Calculated properties

Formula, Symmetry, System, Functional, Result
ScAuSe2, "P3m1, trigonal", -, DFT-PBEsol, theoretical density 6.784 g/cc; average distance from each atom to its closest neighbor 2.585 Å; unit-cell parameter a 4.268 Å; cell parameter along the c axis 6.205 Å; average nearest-neighbor distance at the 4-coordinate Sc site 2.619 Å
GeSi3, P-4m2, -, DFT-r2SCAN, frequency of the lowest Γ-point optical mode (negative values denote imaginary frequencies) 132.9 cm-1
Os, P63/mmc, "+2.25% biaxial strain in the (0001) plane, other dimensions held", PET-OMat-S (machine-learned potential), E(ε) − E(0) 37.00 meV atom⁻¹; mean biaxial stress (tension positive) 17.51 GPa
Fe3Mn3HfSiGe5, "P2, monoclinic", (100)-plane biaxial strain: -1.6%, DFT-PBEsol, net spin moment 0.69 μB per atom